calcium ruthenium oxide CaRuO₄ [Pbcn]
functional: HSE
calculated energy gap: 2.06 eV

Nb₆Si₂O₁₁ [C2/m]
functional: r²SCAN
atomic volume: 12.0 Å^3/atom

Rb2Ba4O5 [P-3m1]
functional: r2SCAN+rVV10
atomic volume: 22.5 Å^3/atom

SbO₅As [P2₁2₁2₁]
functional: r2SCAN+D4
rigidity modulus: 46 GPa
modulus of elasticity in tension: 112 GPa

yttrium gold oxide Y₃AuO₆ [Cmmm]
functional: GGA-PBEsol
rigidity modulus: 61 GPa
modulus of elasticity in tension: 160 GPa

MoZn intermetallic [Cmme]
functional: GGA-PBEsol
atomic volume: 14.6 Å^3/atom

Nb₃Ag₂O₇F₃ [P2₁]
functional: r²SCAN
atomic volume: 12.9 Å^3/atom

Li2Ir [P63/mmc], face: (0 0 1)
functional: r2SCAN, with faces that a learned potential relaxed and DFT didn't
energy of formation of a 5 nm nanocrystal based on surface slabs optimised with an ML potential instead of DFT: -0.026 eV per atom

gahnite (Al₂ZnO₄), point defect Agᵢ
functional: the study of a defect (r2SCAN, against HSE06's band edges, with one trapped carrier's self-interaction removed)
defect formation energy for a midgap Fermi level, minimized over the allowed atomic chemical potentials: 6.44 eV
Ag_i formation energy (EF at midgap, elemental Ag reference): 6.44 eV

BeZrTa2N4 [P2/m]
functional: r²SCAN
ρ_calc: 10.29 g/cm3
formation energy ΔEcp relative to the most competing phases: 114 meV atom⁻¹
cohesive energy (E_coh): 6.92 eV per atom
total DOS at the Fermi energy: 0.07 per eV per atom

lutetium aluminum oxide Lu₁₇Al₁₅O₄₈ [P-1]
functional: r²SCAN
bulk modulus K: 216 GPa

Hf₂Be₁₇ intermetallic [R-3m]
functional: r²SCAN
atomic volume: 9.2 Å^3/atom

lead scandium zirconium sulfide PbSc₂ZrS₆ [C2/m], point defect V_S⁰, sulfur chemical potential at its upper limit
functional: r2SCAN+rVV10
energy of formation: 3.82 eV

calcium indium telluride Ca₃InTe₄ [P4/nmm]
functional: r²SCAN
mean specific surface energy of the Wulff polyhedron: 0.24 J m-2
Wulff area fraction of the main facet family: 51 %
flatness of the Wulff construction: 2.24
elongation of the Wulff shape: 1
equilibrium crystal shape (ECS) sphericity Ψ: 0.76
E_f of a 5 nm nanoparticle: -1.448 eV per atom

In₂ZnGeN₄ [I-4]
functional: a fit to the RPA's screening (on r2SCAN's bands)
inverse screening length: 1.36 Å⁻¹

Cd4B6O13 [I-43m]
functional: HSE
net magnetic moment μ: 0.00 μB/atom

LaNi2SbP [P4/nmm]
functional: r²SCAN
enthalpy of formation: -0.91 eV per atom

orthorhombic NiGe [Pnma], temperature: 1100
functional: PET-MAD corrected by r2SCAN
maximum minus minimum axial CTE (300–1100 K, MD with a DFT-corrected MLIP): 16.3 10⁻⁶/K

SbSi₂As₉Te₃Se₃ [R3]
functional: r²SCAN
net magnetic moment μ: 0.00 μB/atom

Zn19S18 [P-4m2]
functional: HSE
calculated minimum direct band gap: 2.74 eV

Rh2Th2O7 [Fd-3m], (111) surface
functional: r²SCAN
remark: may be polar
surface energy σ: 0.91 J m-2

CuAu-ordered Ga₂SbAs [P-4m2]
functional: the study of doping limits (r2SCAN+rVV10, against HSE06's band edges)
lowest Fermi level attainable by p-type doping, referenced to the VBM: -0.92 eV
n-type doping limit below the conduction band minimum: -0.47 eV

Os₂Si₂TeSe [P2₁]
functional: GGA-PBEsol
bulk modulus K: 163 GPa

UNiSi2 [Cmcm], (131) surface
functional: r²SCAN
surface energy σ: 1.54 J m-2

CrIr₃ intermetallic [P6₃/mmc]
functional: r²SCAN
ρ_calc: 18.98 g/cm3
formation energy ΔEcp relative to the most competing phases: 29 meV atom⁻¹
cohesive energy (E_coh): 6.43 eV per atom
total DOS at the Fermi energy: 0.69 per eV per atom

nickel platinum indium antimonide NiPt₂InSb₂ [P6₃/mmc]
functional: r²SCAN
enthalpy of formation: -0.47 eV per atom

ScLi₂O₂F [P-3m1], point defect V_O
functional: r2SCAN, against HSE06's band edges
depth of the V_O donor level below the conduction band edge: 1.59 eV
energy of the defect's acceptor level (E_VBM = 0): 5.50 eV
depth of the defect's deepest level from the nearer band edge: 2.81 eV

lutetium scandium carbide Lu₂Sc₂C₃ [I2₁3]
functional: r2SCAN+rVV10
bulk modulus K: 101 GPa

Ta6Au7C4 [R-3m]
functional: r²SCAN
atomic volume: 14.8 Å^3/atom

LaSn intermetallic [Cmcm]
functional: derived from r2SCAN, and from the RPA on the lowest face (on RPBE's orbitals, with r2SCAN's relaxation)
shear modulus times atomic spacing, normalized by the random-phase approximation (RPA) surface energy: 12.1

La12Nb3ReO28 [Pm]
functional: HSE
enthalpy of formation: -3.31 eV per atom

Mo₂HfMnMg₂Ba₆O₁₈ [I4/mmm]
functional: r2SCAN+U
rigidity modulus: 90 GPa
modulus of elasticity in tension: 223 GPa